Simulation summary

r2SCAN run on CrP4 (001) surface in C2/c, #15, 5.3 Å film (remark: doubtful: the cells may be in different spin or electronic states, so their differences needn't come from the stated change) finished: surface energy γ = 1.0 J/m²
HSE03 run on L10 VIr in P4/mmm, Ag substituting for Ir, 1 in 16 (remark: doubtful: the cells may differ in a second way, such as a distortion that only some of them made, so their differences needn't come from the stated change) finished: mean density of states in a window of roughly ±0.4 eV centred on EF = 0.657 states/eV per atom